DFT results

Compound & System & Functional & Remark & Result \\
\hline
isolated He⁰–Al⁰ atom pair & zero of energy at infinitely separated atoms, lowest electronic state obtained & scalar-relativistic r2SCAN & not checked against measurements & pair interaction energy at an interatomic distance of 1.2 Å 4.480 eV; pair interaction energy at an interatomic distance of 1.3 Å 3.121 eV; pair interaction energy at an interatomic distance of 1.4 Å 2.248 eV; pair interaction energy at an interatomic distance of 1.5 Å 1.669 eV; pair interaction energy at an interatomic distance of 1.6 Å 1.270 eV; pair interaction energy at an interatomic distance of 1.8 Å 0.770 eV \\
isolated Ni⁰–Sn⁰ atom pair & zero of energy at infinitely separated atoms, lowest electronic state obtained & scalar-relativistic ωB97M-V & not checked against measurements & pair interaction energy at an interatomic distance of 0.3 Å 8729.9 eV; pair interaction energy at an interatomic distance of 0.35 Å 5874.7 eV; pair interaction energy at an interatomic distance of 0.4 Å 4096.6 eV; pair interaction energy at an interatomic distance of 0.45 Å 2954.7 eV; pair interaction energy at an interatomic distance of 0.5 Å 2117.4 eV; pair interaction energy at an interatomic distance of 0.6 Å 1121.4 eV \\
isolated Co⁰–Zn⁰ atom pair & zero of energy at infinitely separated atoms, lowest electronic state obtained & scalar-relativistic r2SCAN & not checked against measurements & pair interaction energy at an interatomic distance of 0.6 Å 664.7 eV; pair interaction energy at an interatomic distance of 0.7 Å 389.3 eV; pair interaction energy at an interatomic distance of 0.8 Å 237.2 eV \\
an isolated pair of neutral Zr and Bi atoms & lowest electronic state found, relative to the separate atoms & scalar-relativistic Hartree-Fock & not checked against measurements & pair interaction energy at an interatomic distance of 0.35 Å 11138.7 eV; pair interaction energy at an interatomic distance of 0.4 Å 7674.7 eV; pair interaction energy at an interatomic distance of 0.45 Å 5376.3 eV; pair interaction energy at an interatomic distance of 0.5 Å 3860.1 eV; pair interaction energy at an interatomic distance of 0.6 Å 2143.5 eV; pair interaction energy at an interatomic distance of 0.7 Å 1266.2 eV \\
isolated Si⁰–Ir⁰ atom pair & zero of energy at infinitely separated atoms, lowest electronic state obtained & scalar-relativistic LDA & not checked against measurements; lacks spin-orbit coupling, which matters here & pair interaction energy at an interatomic distance of 1.5 Å 4.106 eV; pair interaction energy at an interatomic distance of 1.6 Å -0.555 eV; pair interaction energy at an interatomic distance of 1.8 Å -5.211 eV; pair interaction energy at an interatomic distance of 2 Å -6.701 eV \\
isolated Ar⁰–Cs⁰ atom pair & zero of energy at infinitely separated atoms, lowest electronic state obtained & scalar-relativistic MP2 & not checked against measurements & pair interaction energy at an interatomic distance of 0.9 Å 275.9 eV; pair interaction energy at an interatomic distance of 1 Å 193.7 eV; pair interaction energy at an interatomic distance of 1.1 Å 137.0 eV; pair interaction energy at an interatomic distance of 1.2 Å 96.73 eV; pair interaction energy at an interatomic distance of 1.3 Å 68.98 eV; pair interaction energy at an interatomic distance of 1.4 Å 50.36 eV \\
isolated Na⁰–Rb⁰ atom pair & zero of energy at infinitely separated atoms, lowest electronic state obtained & scalar-relativistic LDA & not checked against measurements & pair interaction energy at an interatomic distance of 3 Å -0.602 eV \\
isolated B⁰–Mn⁰ atom pair & zero of energy at infinitely separated atoms, lowest electronic state obtained & scalar-relativistic ωB97M-V & not checked against measurements & pair interaction energy at an interatomic distance of 1.4 Å 1.019 eV; pair interaction energy at an interatomic distance of 1.5 Å 0.306 eV; pair interaction energy at an interatomic distance of 1.6 Å -0.070 eV \\
isolated Cl⁰–Hf⁰ atom pair & zero of energy at infinitely separated atoms, lowest electronic state obtained & scalar-relativistic MP2 & not checked against measurements; lacks spin-orbit coupling, which matters here & pair interaction energy at an interatomic distance of 1 Å 127.5 eV; pair interaction energy at an interatomic distance of 1.1 Å 82.21 eV; pair interaction energy at an interatomic distance of 1.2 Å 53.49 eV; pair interaction energy at an interatomic distance of 1.3 Å 33.63 eV; pair interaction energy at an interatomic distance of 1.4 Å 20.45 eV; pair interaction energy at an interatomic distance of 1.5 Å 11.56 eV \\
an isolated pair of neutral Al and Mo atoms & lowest electronic state found, relative to the separate atoms & scalar-relativistic LDA & not checked against measurements & pair interaction energy at an interatomic distance of 0.2 Å 10068.5 eV; pair interaction energy at an interatomic distance of 0.25 Å 6177.2 eV; pair interaction energy at an interatomic distance of 0.3 Å 4024.4 eV; pair interaction energy at an interatomic distance of 0.35 Å 2770.6 eV; pair interaction energy at an interatomic distance of 0.4 Å 1992.5 eV; pair interaction energy at an interatomic distance of 0.45 Å 1458.0 eV \\
an isolated pair of neutral Ni and Y atoms & lowest electronic state found, relative to the separate atoms & scalar-relativistic ωB97M-V & not checked against measurements & pair interaction energy at an interatomic distance of 0.25 Å 11062.3 eV; pair interaction energy at an interatomic distance of 0.3 Å 7197.8 eV; pair interaction energy at an interatomic distance of 0.35 Å 4788.8 eV; pair interaction energy at an interatomic distance of 0.4 Å 3338.1 eV; pair interaction energy at an interatomic distance of 0.45 Å 2388.4 eV; pair interaction energy at an interatomic distance of 0.5 Å 1739.3 eV \\
isolated Ga⁰–Sb⁰ atom pair & zero of energy at infinitely separated atoms, lowest electronic state obtained & scalar-relativistic MP2 & not checked against measurements & pair interaction energy at an interatomic distance of 1.4 Å 26.95 eV; pair interaction energy at an interatomic distance of 1.5 Å 17.02 eV; pair interaction energy at an interatomic distance of 1.6 Å 10.47 eV; pair interaction energy at an interatomic distance of 1.8 Å 3.247 eV; pair interaction energy at an interatomic distance of 2 Å 0.225 eV; pair interaction energy at an interatomic distance of 2.2 Å -0.845 eV \\
isolated Y⁰–Hf⁰ atom pair & zero of energy at infinitely separated atoms, lowest electronic state obtained & scalar-relativistic LDA & not checked against measurements; lacks spin-orbit coupling, which matters here & pair interaction energy at an interatomic distance of 1.1 Å 136.0 eV; pair interaction energy at an interatomic distance of 1.2 Å 86.86 eV; pair interaction energy at an interatomic distance of 1.3 Å 55.53 eV; pair interaction energy at an interatomic distance of 1.4 Å 35.19 eV; pair interaction energy at an interatomic distance of 1.5 Å 21.77 eV; pair interaction energy at an interatomic distance of 1.6 Å 12.91 eV \\
isolated Ar⁰–Hf⁰ atom pair & zero of energy at infinitely separated atoms, lowest electronic state obtained & scalar-relativistic Hartree-Fock & not checked against measurements & pair interaction energy at an interatomic distance of 0.7 Å 568.6 eV; pair interaction energy at an interatomic distance of 0.8 Å 352.8 eV; pair interaction energy at an interatomic distance of 0.9 Å 224.2 eV \\
isolated Cl⁰–Mo⁰ atom pair & zero of energy at infinitely separated atoms, lowest electronic state obtained & scalar-relativistic PBE0 & not checked against measurements & pair interaction energy at an interatomic distance of 0.6 Å 756.4 eV; pair interaction energy at an interatomic distance of 0.7 Å 465.5 eV; pair interaction energy at an interatomic distance of 0.8 Å 292.8 eV; pair interaction energy at an interatomic distance of 0.9 Å 183.3 eV; pair interaction energy at an interatomic distance of 1 Å 114.9 eV; pair interaction energy at an interatomic distance of 1.1 Å 73.91 eV \\
isolated Ne⁰–Cd⁰ atom pair & zero of energy at infinitely separated atoms, lowest electronic state obtained & scalar-relativistic Hartree-Fock & not checked against measurements & pair interaction energy at an interatomic distance of 0.2 Å 8871.8 eV; pair interaction energy at an interatomic distance of 0.25 Å 5457.7 eV; pair interaction energy at an interatomic distance of 0.3 Å 3578.5 eV; pair interaction energy at an interatomic distance of 0.35 Å 2484.6 eV; pair interaction energy at an interatomic distance of 0.4 Å 1792.0 eV; pair interaction energy at an interatomic distance of 0.45 Å 1304.7 eV \\
isolated Cu⁰–Y⁰ atom pair & zero of energy at infinitely separated atoms, lowest electronic state obtained & scalar-relativistic CCSD(T) & not checked against measurements & pair interaction energy at an interatomic distance of 0.35 Å 4936.0 eV; pair interaction energy at an interatomic distance of 0.4 Å 3447.5 eV; pair interaction energy at an interatomic distance of 0.45 Å 2460.4 eV; pair interaction energy at an interatomic distance of 0.5 Å 1794.6 eV; pair interaction energy at an interatomic distance of 0.6 Å 1014.9 eV; pair interaction energy at an interatomic distance of 0.7 Å 552.0 eV \\
isolated Ga⁰–Pd⁰ atom pair & zero of energy at infinitely separated atoms, lowest electronic state obtained & scalar-relativistic ωB97M-V & not checked against measurements & pair interaction energy at an interatomic distance of 0.3 Å 8910.8 eV; pair interaction energy at an interatomic distance of 0.35 Å 5962.0 eV; pair interaction energy at an interatomic distance of 0.4 Å 4148.5 eV; pair interaction energy at an interatomic distance of 0.45 Å 2997.5 eV; pair interaction energy at an interatomic distance of 0.5 Å 2152.3 eV; pair interaction energy at an interatomic distance of 0.6 Å 1130.8 eV \\
isolated In⁰–Ba⁰ atom pair & zero of energy at infinitely separated atoms, lowest electronic state obtained & scalar-relativistic ωB97M-V & not checked against measurements & pair interaction energy at an interatomic distance of 0.8 Å 758.2 eV; pair interaction energy at an interatomic distance of 0.9 Å 480.2 eV; pair interaction energy at an interatomic distance of 1 Å 306.2 eV; pair interaction energy at an interatomic distance of 1.1 Å 199.4 eV; pair interaction energy at an interatomic distance of 1.2 Å 133.5 eV; pair interaction energy at an interatomic distance of 1.3 Å 91.71 eV \\
isolated Cr⁰–Ni⁰ atom pair & zero of energy at infinitely separated atoms, lowest electronic state obtained & scalar-relativistic CCSD(T) & not checked against measurements & pair interaction energy at an interatomic distance of 0.6 Å 571.2 eV; pair interaction energy at an interatomic distance of 0.7 Å 312.6 eV; pair interaction energy at an interatomic distance of 0.8 Å 181.3 eV; pair interaction energy at an interatomic distance of 0.9 Å 108.2 eV; pair interaction energy at an interatomic distance of 1 Å 64.21 eV; pair interaction energy at an interatomic distance of 1.1 Å 37.81 eV \\
isolated Li⁰–Ag⁰ atom pair & zero of energy at infinitely separated atoms, lowest electronic state obtained & scalar-relativistic PBE0 & not checked against measurements & pair interaction energy at an interatomic distance of 1.4 Å 4.079 eV; pair interaction energy at an interatomic distance of 1.5 Å 2.270 eV; pair interaction energy at an interatomic distance of 1.6 Å 1.014 eV; pair interaction energy at an interatomic distance of 1.8 Å -0.494 eV; pair interaction energy at an interatomic distance of 2 Å -1.230 eV \\
isolated Na⁰–W⁰ atom pair & zero of energy at infinitely separated atoms, lowest electronic state obtained & scalar-relativistic PBE0 & not checked against measurements; lacks spin-orbit coupling, which matters here & pair interaction energy at an interatomic distance of 0.9 Å 144.0 eV; pair interaction energy at an interatomic distance of 1 Å 95.33 eV; pair interaction energy at an interatomic distance of 1.1 Å 63.54 eV; pair interaction energy at an interatomic distance of 1.2 Å 42.01 eV; pair interaction energy at an interatomic distance of 1.3 Å 28.19 eV; pair interaction energy at an interatomic distance of 1.4 Å 19.16 eV \\
isolated P⁰–Os⁰ atom pair & zero of energy at infinitely separated atoms, lowest electronic state obtained & scalar-relativistic ωB97M-V & not checked against measurements; lacks spin-orbit coupling, which matters here & pair interaction energy at an interatomic distance of 0.9 Å 195.3 eV; pair interaction energy at an interatomic distance of 1 Å 120.5 eV; pair interaction energy at an interatomic distance of 1.1 Å 74.12 eV; pair interaction energy at an interatomic distance of 1.2 Å 45.43 eV; pair interaction energy at an interatomic distance of 1.3 Å 27.18 eV; pair interaction energy at an interatomic distance of 1.4 Å 15.00 eV \\
an isolated pair of neutral Si and Ta atoms & lowest electronic state found, relative to the separate atoms & scalar-relativistic MP2 & not checked against measurements & pair interaction energy at an interatomic distance of 0.25 Å 9588.6 eV; pair interaction energy at an interatomic distance of 0.3 Å 6085.2 eV; pair interaction energy at an interatomic distance of 0.5 Å 1457.0 eV; pair interaction energy at an interatomic distance of 0.6 Å 793.2 eV; pair interaction energy at an interatomic distance of 0.7 Å 465.5 eV; pair interaction energy at an interatomic distance of 0.8 Å 290.5 eV \\